Calculated properties

| formula | symmetry | system | functional | remark | IP [eV] |
|---|---|---|---|---|---|
| HfSnO4 | P21/c | (001) surface, 5.4 Å film | PBE | - | 6.85 |
| Ga1 In3 S1 Se3 | Cm | free-standing 2D crystal, N = 2 layers | r2SCAN+D3(BJ) | doubtful | 5.89 |
| tetragonal silver thiogallate | - | (110) slab, 18.0-Å-thick slab | PBEsol | - | 5.87 |
| ordered AlP0.2As0.8 | R3m | (11-20) slab, 4.0-Å-thick slab | PBE | - | 5.70 |